We ran HSE06 on Nb_Sb in BiSbTe₃ (P2/m, monoclinic) (atomically ordered alloy) (remark: a charge may not be stable; this method missed its lab check) and found that its highest stable charge q is 2 e and its lowest stable net charge is -1 e. When Mn on Pb's site in tetragonal PbTiO3 (P4mm) (with the pure elements as reservoirs) is calculated with HSE06 (remark: a hybrid suits this metal reservoir poorly; not checked against measurements), the energy of defect formation with the Fermi level at the gap centre is -1.57 eV, the q minimizing the formation energy E_f(q) at EF = Eg/2 above the VBM is 1 e, the ΔEf(q = +1) with the Fermi energy at the VBM is -3.13 eV, the ΔEf(q = 0) with the Fermi energy at the VBM is -1.54 eV and the ΔEf(q = -1) with the Fermi energy at the VBM is 1.37 eV. When a Zn atom (neighbours O at 1.94, 1.98 and 2.00 Å; H at 1.64 Å; nearest metal Zn at 2.74 Å; 1.64 Å from the defect) at an O vacancy holding one H (charge -1; as H on metal; the missing O was bonded to 2 In and 2 Zn; nearest metals Zn at 1.9 Å, In at 1.9 Å, Zn at 2.1 Å, In at 2.4 Å and Zn at 2.7 Å) in amorphous In-Zn-O with In:Zn = 1:3 is calculated with r2SCAN (remark: not checked against measurements; a learned potential made the glass; it may ionize in a larger cell; metals trap two of the electrons, and in HSE06 such forms are almost never as stable as charge +1; without the cell's charged background, about 0.2 eV higher per unit of positive charge; with the core hole its sign may differ), the Zn 1s binding energy shift without final-state effects, relative to the Zn average in the defect-free film is 0.32 eV and the defect-induced initial-state shift in the Zn 1s binding energy of the same atom is 0.35 eV. When an O atom (bonded to 3 Ga; 3.98 Å from the defect) at an O vacancy (charge 0; the missing O was bonded to 3 Ga; nearest metals Ga at 1.4 Å, Ga at 1.5 Å, Ga at 2.8 Å, Ga at 3.4 Å and Ga at 3.6 Å) in amorphous Ga-Zn-O with Ga:Zn = 2:1 is calculated with LAK on r2SCAN geometries (remark: such values missed their lab check; a learned potential made the glass; includes a lasting rearrangement of the glass), the ¹⁷O quadrupole coupling C_Q (eQV_zz/h) is 5.13 MHz. We ran rev-vdW-DF2 on Al(CH₃)₂Cl adsorbed on the Al-terminated RuAl(100) surface pre-covered by 13.0 F nm⁻² (slab cell with a surface area of 1.07 nm²) (remark: this method missed its lab check on clean surfaces; the surface itself rearranges; the layer rearranges into a higher form than its reference, and a lower one may exist; an adsorbed state may be short-lived) and found that its energy of adsorption (negative = exothermic) is -1.52 eV. When R3m-structured InGaZnO₄ with 7.7×10²⁰ W atoms per cubic centimeter in place of 6.25% of its Ga atoms (layered host with Ga and Zn in separate planes, neutral periodic dopants, undoped r2SCAN lattice kept, Wyckoff site symmetry 3m, no SOC) is calculated with r2SCAN (remark: not checked against measurements; another form is close in energy, and other methods may prefer it; one dopant per cell can't show mixed charge states), the number of delocalised electrons contributed per dopant is 1. When a Si dangling bond (backed by three Si) near the interface of HfSiO4 on Si(001) (0.6 Å into the Si from interface 1, the upper (001) face of Si against HfSiO4, total charge -1, reaction: Si-H + H in a bond of the channel → bare Si + H2) is calculated with HSE06 (remark: one path at one site in one model; the bonds that change differ from those named; an end point may not be fully relaxed; this method missed its lab check), the energy of the initial state relative to the neutral dangling bond alone, H2 in the gas and an electron at the conduction edge of Si is -0.05 eV, the energy of the transition state relative to the neutral dangling bond alone, H2 in the gas and an electron at the conduction edge of Si is 0.87 eV and the energy of the final state relative to the neutral dangling bond alone, H2 in the gas and an electron at the conduction edge of Si is -0.03 eV. We ran r2SCAN+rVV10 on the reaction Ge-Se + HF → Ge-F + H-Se of one molecule with one Ge-Se bond in GeSe₂ in non-crystalline form (transition state for attack on a representative 2.38 Å Ge–Se bond, attacked Ge coordinated by 4 Se, leaving Se by 2 Ge at 80° to that bond) (remark: a learned potential made the glass) and found that its magnitude of the imaginary frequency with all other glass atoms fixed is 449 cm^-1, its d(Ge–Se) between the attacked and leaving atoms is 2.89 Å, its distance between the attacked Ge and the F of the molecule is 2.02 Å, its separation of the migrating hydrogen from the molecule-derived fluorine is 1.17 Å and its distance d(Se–H) between the leaving and transferred atoms is 1.72 Å.